Calculated properties

- (Zn, Nb) co-doped SrHfO3 perovskite (1 Zn and 2 Nb on Hf sites per 8 f.u.), lowest-energy arrangement identified, zero stress, space group P-1: r2SCAN+rVV10 (remark: not checked against measurements) mean hafnium–ligand distance 2.074 angstrom, shortest Hf–ligand distance 2.045 angstrom, effective coordination number of Hf 6, maximum hafnium offset with respect to its site in the ideal structure 0.00 angstrom, maximum oxygen offset with respect to its site in the ideal structure 0.47 angstrom